With r²SCAN on r²SCAN+rVV10 geometries, we obtain for an N atom (in C8H22MoN4; bonded to 2 C and Mo, and to W of the surface; N-C 1.45 to 1.47 Å, N-Mo 2.20 Å, N-surface W 2.12 Å) of reacted Mo(NMe2)4 (split into C8H22MoN4 (on W) and 2 × H (on W)) on bare W(110) slab (coverage 0.88 per nm²) (remark: other products may be lower) a Bader atomic charge q(N) in the electronic ground state of -1.22 e, a N Bader charge (core-hole state, incl. hole charge) of -1.19 e and a number of electrons gained by the adsorbate on core-hole formation from Bader analysis, which overestimates the charge transfer of 0.84.
Calculations on the reaction Ru(cymene)(chd·H)* + H2 → RuH(cymene)(chd·H)* + H* (with that H on an atom that held the fragment) on methylated amorphous SiO2 (a model of SiOCH), with 2.8 Si-CH3 and 1.4 OH per nm², carrying the product of O-H* + Ru(cymene)(chd) → O-Ru(cymene)(chd·H)* (1.45 nm² cell) with rev-vdW-DF2//r²SCAN+rVV10 (remark: not checked against measurements; a lower path may exist; one patch of a glass that a learned potential made; the slab may have a lower form) yield a surface reaction barrier starting from the adsorbed state of 0.98 eV and a transition-state energy referenced to the reactants at infinite separation of 0.90 eV.
Calculations on the reaction GeH3Cl(g) → GeH3* + Cl* (dissociative adsorption) at two bonded surface atoms (bare Si and bare Si) on otherwise H-covered Si(110) (1.25 nm² cell) with HSE06-D3(BJ)//r²SCAN+rVV10 with a CCSD(T) cluster correction (remark: r2SCAN+rVV10 missed its lab check on barriers) yield a barrier height referenced to the adsorbed state of 0.16 eV, an apparent barrier referenced to separated reactants of -0.38 eV, an activation energy for the back reaction of 2.49 eV and an energetic span of the reaction path (largest rise from any state to a later one) of 0.16 eV.
Calculations on H adatom on hcp Ru(10-10), one per simulation cell (cut with its top layer 0.78 Å above the next, 92 Å² surface cell) with LAK + Boltzmann transport (remark: the same calculation in r2SCAN missed its lab check) yield a diffuse scattering fraction 1 - p (0 for specular scattering) of 0.568, a Δρ·d per surface, thick-film limit, averaged over current directions of 3.84 μΩ cm nm, a surface-scattering contribution to the resistivity–thickness product per surface, thick-film limit, current along [1-210] of 4.55 μΩ cm nm, a surface-scattering contribution to the resistivity–thickness product per surface, thick-film limit, current along [0001] of 3.12 μΩ cm nm, a diffuse surface scattering cross section per defect of 10.2 Å² and a resistivity-thickness product increment from surface defects, per unit areal density (1 nm⁻²), referenced to the clean surface of 0.69 μΩ cm nm.
With r²SCAN on HSE06 geometries, we obtain for the W–vacancy complex (WIn–VIn) in InGaZnO4 (IGZO) (P2/m, No. 10) (Ga and Zn ordered in rows, charge +2, spin 1, on the In site with 6 O at a mean 2.19 Å and the In site with 6 O at a mean 2.19 Å, about C2 symmetry, nucleus: In with 6 O at 2.13 to 2.21 Å, 2.19 Å from the atom with the most spin) (remark: the isotropic part lacks core polarization) an isotropic hyperfine coupling constant a_iso for ¹¹⁵In of -95.9 MHz and a b(¹¹⁵In) (A∥ = a + 2b) of 1.29 MHz.
With r²SCAN+rVV10, we obtain for the polar o-phase of HfO2 (Pca2₁) ((001) film at +3% biaxial strain, single domain, axis 1 the long one and 3 along the polarization as counted from fluorite) (remark: not checked against measurements) a stiffness coefficient C44 of 90 GPa, a stiffness coefficient C55 of 61 GPa and a stiffness coefficient C66 of 101 GPa.
With rev-vdW-DF2, we obtain for the HfSi(210) slab (bulk axes b < c < a) with a layer of H adatoms on its Si-terminated surface (1.07 nm² cell) (remark: the surface itself rearranges; at best metastable in rev-vdW-DF2) a Φ at 23.4 adsorbates per nm² of 4.92 eV and an adsorbate Bader charge, averaged over the adlayer, at 23.4 adsorbates/nm² of -0.54 e.
Calculations on the 12 O atoms (those within 4 Å of the defect) at an O vacancy (charge +2; the missing O was bonded to 4 Zn; nearest metals Zn at 2.0 Å, Zn at 2.1 Å, Zn at 2.2 Å, Zn at 2.8 Å and Zn at 3.3 Å) in amorphous InGaZnO_x (In/Ga/Zn molar ratio 1/1/4) with DFT (r2SCAN) (remark: not checked against measurements; a learned potential made the glass; without the cell's charged background, about 0.2 eV higher per unit of positive charge) yield an initial-state contribution to the mean oxygen 1s binding-energy shift from the same atoms in the absence of the defect of 0.10 eV.
With RPBE//rev-vdW-DF2, we obtain for the ALD surface step HCOOH* + Cl* → HCOO* + HCl* on Mo(110) with 5.3 nm⁻² of preadsorbed Cl (1.12 nm² cell) (remark: only an estimate, as no saddle converged) an ETS(covered) − ETS(clean), both relative to the gas phase of 1.00 eV.
With rev-vdW-DF2, we obtain for C in place of one N atom 2.1 Å below the TiN(100) surface a h_C above the clean-surface top atomic plane of -2.13 angstrom, a C displacement from the ideal lattice site of 0.01 angstrom, a minimum C–Ti interatomic distance of 2.01 angstrom, a net Bader charge of C of -1.80 e and a maximum relaxation distance of any host atom of 0.05 angstrom.
Calculations on the loss of one H atom from adsorbed CCCHO to the Rh(211) surface, leaving CCCO* and H* with rev-vdW-DF2 (remark: this method missed its lab check) yield a barrier height from the adsorbed reactant to the transition state of 0.44 eV.
With transition-state theory on rev-vdW-DF2//r²SCAN+rVV10, we obtain for the reaction [C3H4F3S]* + MoO2Cl2 → Cl* + [C3H4F3S]MoO2Cl at a full inhibitor layer of CF3C2H4SH (bound by CF3C2H4SH + OH* → C3H4SF3* + H2O; 2.7 per nm²) on amorphous Al2O3 film surface with an areal OH density of 7.2/nm² (1.11 nm² cell, gas at 10 Pa) (remark: not checked against measurements; no saddle was found; one patch of a glass that a learned potential made; the products lie above the transition state; the slab has a lower form; with estimated vibrations) a log10 of the net rate per site in s⁻¹ at 250 °C, ignoring competing reactions of 4.2, a log10 of the net rate per site in s⁻¹ at 400 °C, ignoring competing reactions of 4.2 and a log10 of the net rate per site in s⁻¹ at 550 °C, ignoring competing reactions of 4.1.
Calculations on the gas-phase reaction [LiF]2 → 2 LiF with a collision-limit estimate on ωB97M-V//PBE0-D3(BJ) (remark: not checked against measurements) yield a log10 of an upper bound on the high-pressure rate constant in s⁻¹ at 200 °C of -10.6, a log10 of an upper bound on the high-pressure rate constant in s⁻¹ at 300 °C of -5.9 and a log10 of an upper bound on the high-pressure rate constant in s⁻¹ at 400 °C of -2.5.
With PBE0-D3(BJ), we obtain for gaseous Ti(MeCp)Br3 a shortest Ti-C distance, centre to ligand of 2.328 angstrom, a longest Ti–C distance from central atom to ligand of 2.352 angstrom, a r(Ti-Br) between the central atom and the ligand of 2.373 angstrom, an IAO net atomic charge on the central titanium atom of 1.10 e and a Bader partial charge on the Ti centre of 1.88 e.
Calculations on Ti ad-cluster of 4 atoms on Cu(111) (lowest form found, unreacted with the surface) with RPBE (remark: the same calculation in r2SCAN+rVV10 missed its lab check) yield an Eb = [n E_adatom/slab − E_cluster/slab − (n − 1) E_slab]/n of 0.75 eV, a dissociation energy for loss of one atom as an isolated adatom of 0.91 eV, an E_form per atom (vs. bulk metal) of 1.11 eV, a binding energy per atom relative to free atoms (positive = bound) of 3.70 eV and a reaction energy for dissociation into adsorbed fragments of 2 and 2 atoms of 1.53 eV.
Calculations on the gas-phase dissociative electron attachment e⁻ + GaMe(OH)2 → GaMe(OH)⁻ + OH with r²SCAN-D4//ωB97X-D3(BJ) (remark: not checked against measurements) yield a thermodynamic threshold energy at 0 K of 3.08 eV.